## bare Al(111), C atom (in C4F4; bonded to 2 F and C, and to Al of the surface) of reacted hexafluorobutadiene (split into 2 × F (on Al) and C4F4 (on Al)), coverage 0.91 per nm²
r2SCAN ΔSCF on r2SCAN+rVV10 geometries results
remark: its lab check passed, but had no case like this; other products may be lower
C 1s core-level binding energy (CLBE, Fermi-level reference, aligned to one measured peak): 287.18 eV

## GaN, pair made of Li at the Ga position and Fe at the Ga position, charge -2, spin 5/2, about Cs symmetry, nucleus: N with 1 Fe at 1.88 Å, 2 Ga at 1.88 Å and 1 Li at 2.08 Å, 1.88 Å from the atom with the most spin
HSE06 results
¹⁴N isotropic hyperfine coupling constant: 5.45 MHz
dipolar hyperfine coupling T of ¹⁴N (A∥ = A_iso + 2T): 0.89 MHz
e²Qq/h (¹⁴N): -1.37 MHz
electric field gradient asymmetry parameter: 0.84
net spin within the atom's Voronoi cell: 0.257 electrons
s-projected spin magnetization within the atom's PAW sphere: 0.011 electrons

## AlAs (F-43m), S on As's site at the As core of the 30° Shockley partial, Burgers vector 1/6⟨112⟩, line along ⟨110⟩, glide plane (111), core structure: glide set, with its core atoms paired along the line, one defect per 16.1 Å of line
r²SCAN results
nearest-neighbor distance of S at the dislocation core, charge state -1: 2.31 angstrom
Loewdin partial charge of the sulfur atom at the dislocation core, for overall defect charge -1: -0.35 e
distance of the lowest-energy site from the dislocation core centre, charge state -1: 0.9 angstrom
excess Voronoi volume, in the undecorated dislocation core, of the lowest-energy site for defect charge -1: 5.5 %

## the reaction Ir(hfac)(CO)2* → Ir(CO)2* + hfac* on Ir(211) precovered with 5.5 H per nm², 1.82 nm² cell, hfac: hexafluoroacetylacetonate
harmonic transition-state theory on optB88-vdW//rev-vdW-DF2 results
remark: the same calculation in rev-vdW-DF2 missed its lab check on clean surfaces' barriers; may be too fast, as any rise to the separated fragments isn't counted
base-10 logarithm of the forward reaction rate constant in s⁻¹ at 200 °C: 10.6
base-10 logarithm of the forward reaction rate constant in s⁻¹ at 300 °C: 11.1
base-10 logarithm of the forward reaction rate constant in s⁻¹ at 400 °C: 11.4
log10 of the probability of reaction per impinging gas molecule at 300 °C, provided the layer does not block it: 0.0

## antiferrodistortive SrTiO3, Tc at the Ti position, net spin moment: 0 μB for charge +3, 1 μB for charge +2
HISS results
remark: depends on the cell's size; may include a distortion of the host itself; such values missed their lab check
classical (Franck-Condon) emission energy for radiative electron capture at charge +3: 1.86 eV
vertical absorption energy for exciting an electron from the defect at charge +2 to the conduction band: 3.85 eV
vertical emission energy for radiative hole capture at charge state +2: 0.21 eV
optical ionization energy (vertical) for hole detrapping from charge +3: 2.19 eV

## reaction AlH(CH3)I* → AlHI* + CH3* on Al/Cu-terminated θ-CuAl2(101)
harmonic transition-state theory on RPBE//rev-vdW-DF2 results
base-10 logarithm of the forward reaction rate constant in s⁻¹ at 200 °C: 5.3
base-10 logarithm of the forward reaction rate constant in s⁻¹ at 300 °C: 6.5
base-10 logarithm of the forward reaction rate constant in s⁻¹ at 400 °C: 7.3
common logarithm of the rate constant of the back reaction in s⁻¹ per site, at 300 °C and unit coverages: 7.5
log₁₀ of the surface reaction probability per collision from the gas phase at 300 °C: -3.7

## the gas-phase protolysis IrHF5 + H2 → IrH2F4 + HF
ωB97X-D3(BJ) results
R_Ir–F (reacting bond in reactant 1): 1.91 angstrom
Mayer bond order in reactant 1 of the Ir–F bond involved in the reaction: 0.77
Hirshfeld atomic charge on iridium in reactant 1: 0.77 e
second-reactant H-H bond length for the bond that reacts: 0.76 angstrom
MBO(H–H) for the reacting bond in the second reactant: 1.00

## monoclinic HfO2 (P21/c), Al on Hf's site next to Ca on Hf's site, charge -3, atom: Ca with 7 O at 2.21 to 2.48 Å, part of the defect
r2SCAN ΔSCF results
remark: such values missed their lab check, which had only other elements
Ca 2p core-level binding energy shift relative to substitutional Ca on the Hf site in charge state -2: 0.12 eV
initial-state contribution to the Ca 2p core-level shift relative to substitutional Ca on the Hf site in charge state -2: 0.13 eV
final-state contribution to the Ca 2p core-level shift relative to Ca on the Hf site in charge state -2: -0.01 eV

## glassy Al2SiO5, reaction Si-O + H2 → Si-H + H-O of one molecule with one Si-O bond, at a representative 1.64 Å Si–O bond, with the attacked Si coordinated by 4 O, and the leaving O by 1 Si and 2 Al at 128° and 132° to that bond
r2SCAN+rVV10 results
remark: this method missed its lab check on reaction energies; a learned potential made the glass; other bonds change too; the search is unsure in glasses with a metal
reaction Gibbs energy at 25 °C and 1 bar partial pressure of each gas: 2.05 eV
reaction Gibbs energy at 400 °C and 1 bar partial pressure of each gas: 2.54 eV
reaction Gibbs energy at 900 °C and 1 bar partial pressure of each gas: 3.20 eV

## perovskite SrZrO3:Al,Nb (1 Al_Zr + 1 Nb_Zr per 8 f.u.), stress-free P-1 structure, most stable ordering found, pseudocubic frame with a ≤ b ≤ c
LDA results
remark: the same calculation in PBEsol on the r2SCAN+rVV10 structure missed its lab check
high-frequency dielectric constant along a: 4.70
high-frequency dielectric constant along b: 4.71
c-axis electronic dielectric constant: 4.70

## 6-atom antimony cluster supported on hydroxylated α-Al2O3(0001) bearing 15.3 bridging OH per square nanometre, lowest-lying isomer found, unreacted with the support
GGA-PBEsol results
remark: the same calculation in r2SCAN+rVV10 missed its lab check
E_b = [n E_adatom/slab − E_cluster/slab − (n − 1) E_slab]/n: 2.04 eV
energy required to detach a single atom from the cluster onto the bare surface as an isolated adatom: 2.61 eV
cohesive energy per atom of the adsorbed cluster, including its bonding to the surface, vs. free atoms (positive = bound): 2.64 eV
splitting energy into 4-atom + 2-atom adsorbed clusters: 1.13 eV
splitting energy into 3-atom + 3-atom adsorbed clusters: 2.10 eV

## H-free amorphous silicon oxycarbide with 9 at.% C (Si42C10O64 model), reaction Si-C + HCl → Si-Cl + H-C of one molecule with one Si-C bond, r(Si–C) = 1.88 Å, one bond selected for low E_TS, attacked Si CN = 2 (O) + 2 (C), leaving C CN = 4 (Si), θ(Si–C–Si) = 87°/109°/139° to this bond
r2SCAN+rVV10 results
remark: not checked against measurements; the glass is a bond-switching model
energy of the molecular precursor state relative to the gas-phase molecule plus the empty glass: -0.44 eV

## aqueous Si–N bond breaking in Si(NHSiH3)2(OH)–NHSiH3 (model cluster for silicon nitride) by H2O2 without breaking H2O2's O–O bond, 3 additional explicit water molecules, 1 M etchant, associative mechanism
ωB97M-V/C-PCM//B3LYP-D4 results
remark: this method missed its lab check; ωB97M-V's Si-N barriers are far below those from measured etch rates
overall free-energy barrier ΔG‡ (25 °C, largest climb from the reactants or any earlier minimum): 96.5 kJ/mol
log10 of the per-bond transition state theory rate in s⁻¹ at 25 °C in 1 M etchant: -4.1

## SiO2(101) (α-cristobalite, 4.9 single silanols/nm²), band of the bend of OH bonded to Hf and Si (one mode per cell) at the reacting site after the step O-HfCl3* + glycol → O-HfCl2(OCH2CH2OH)* + HCl (earlier: HfCl4 binds at O-H and loses Cl as HCl), cell covering 1.6 square nanometres
rev-vdW-DF2 results
remark: not checked against measurements; the product may have lower forms
IR intensity per cell with the field normal to the surface: 260 km/mol

## AlN, pair made of Zn at the Al position and Mg at the Al position, charge 0, spin 1, about Cs symmetry, nucleus: Al with 4 N at 1.88 to 1.93 Å, 4.94 Å from the atom with the most spin
r2SCAN on HSE06 geometries results
aluminum-27 nuclear quadrupole coupling eQV_zz/h: 5.54 MHz
net spin within the atom's Voronoi cell: 0.000 electrons

## IrSi (Pnma), free-standing 1.88 nm thick (001) film, 24 atomic layers, Si termination top and bottom, bulk-truncated d_12(Si–Ir) = 0.89 Å
r²SCAN results
density of states at the Fermi level: 0.384 states/(eV atom)